{"formula": "Cu5Al", "sg": "P-62m, No. 189", "xc": "r²SCAN+D4", "formation energy from the elements [eV per atom]": -0.14}